Within DFT (PBEsol), MgCdHgZnO4 (Cm, monoclinic) is found to have a modulus of rigidity (Hill average) of 22.69 GPa, a VRH Young's modulus of 63.74 GPa, a highest Gamma-point phonon wavenumber of the calculated cell of 527.5 cm-1, a mixing energy relative to MgCd2ZnO4 and MgHg2ZnO4 in the Cm structure of -1.291 meV/atom, a Poisson's ratio (Voigt–Reuss–Hill average) of 0.405 and a polycrystalline longitudinal sound velocity of 4.525 km/s.

Rb2NaAuO (P4/mmm, tetragonal) was studied in DFT (PBEsol), where its modulus of rigidity (Hill average) equals 12.69 GPa, its VRH Young's modulus equals 31.84 GPa, its single-crystal elastic constant C11 equals 43.99 GPa, its single-crystal elastic constant C12 equals 6.34 GPa and its single-crystal elastic constant C13 equals 10.43 GPa.

LaAgPt2In2 (Cccm) was studied in PET-OMAD-S (machine-learned potential), where its modulus of rigidity (Hill average) equals 41.94 GPa, its VRH Young's modulus equals 112.0 GPa, its Poisson's ratio (Voigt–Reuss–Hill average) equals 0.336, its polycrystalline longitudinal sound velocity equals 3.839 km/s, its speed of sound (shear waves, polycrystal) equals 1.910 km/s and its Debye temperature from elastic constants equals 231.8 K.

Within DFT (PBEsol), Sc2InYN4 (R3m, rhombohedral) is found to have a modulus of rigidity (Hill average) of 117.8 GPa, a VRH Young's modulus of 293.2 GPa, a single-crystal elastic constant C11 of 371.3 GPa, a single-crystal elastic constant C12 of 110.6 GPa and a single-crystal elastic constant C13 of 98.30 GPa.

Within PET-OMAD-S (machine-learned potential), PdAlTe4 (C2/m, monoclinic) is found to have a modulus of rigidity (Hill average) of 20.87 GPa, a VRH Young's modulus of 55.72 GPa, a Poisson's ratio (Voigt–Reuss–Hill average) of 0.335, a polycrystalline longitudinal sound velocity of 3.443 km/s, a speed of sound (shear waves, polycrystal) of 1.716 km/s and a Debye temperature from elastic constants of 195.7 K.

Within MACE-MPA-0 (machine-learned potential), CsKOsO4 (I-4, tetragonal) is found to have a modulus of rigidity (Hill average) of 3.32 GPa, a VRH Young's modulus of 9.39 GPa, a single-crystal elastic constant C11 of 33.70 GPa, a single-crystal elastic constant C12 of 15.07 GPa, a single-crystal elastic constant C13 of 12.40 GPa and a single-crystal elastic constant C33 of 22.26 GPa.

Within DFT (PBEsol), Mg2ZnCd3Se4Te2 (P1) is found to have a modulus of rigidity (Hill average) of 15.86 GPa, a VRH Young's modulus of 42.83 GPa, a highest Gamma-point phonon wavenumber of the calculated cell of 282.1 cm-1, a mixing energy relative to MgZn2Se2Te and MgCd2Se2Te in the Cm structure of 0.851 meV/atom, a Poisson's ratio (Voigt–Reuss–Hill average) of 0.350 and a polycrystalline longitudinal sound velocity of 3.715 km/s.

LiRhTe2 (P-3m1, trigonal) was studied in PET-OMat-S (machine-learned potential), where its modulus of rigidity (Hill average) equals 27.11 GPa, its VRH Young's modulus equals 69.12 GPa, its single-crystal elastic constant C11 equals 118.5 GPa, its single-crystal elastic constant C12 equals 47.48 GPa, its single-crystal elastic constant C13 equals 34.44 GPa and its single-crystal elastic constant C33 equals 47.62 GPa.